Computed values

r²SCAN+rVV10 run on Sr₄Bi₃ in I4̄3d, no. 220 finished: density = 6.29 g/cm^3, ΔE vs. competing phases = 22 meV/atom, cohesive energy Ec = 3.30 eV per atom, D(EF) = 0.81 per eV per atom
DFT (r2SCAN) run on Ti₄Cd₂Zn₂B₇ in P3̄m1, no. 164 finished: average surface energy of the equilibrium crystal shape = 0.71 J/m2, percentage of total facet area from the dominant form in the equilibrium morphology = 80 %, Wulff shape flatness = 8.26, elongation of the equilibrium morphology = 1
DFT (r2SCAN) run on YFeB4 in Pbam (remark: the magnetic order is undecided) finished: net magnetic moment μ = 0.00 Bohr magnetons per atom
r²SCAN+rVV10 run on CaSiTeO₆ in P312, no. 149 finished: shear modulus G = 73 GPa, Young's modulus (Y) = 185 GPa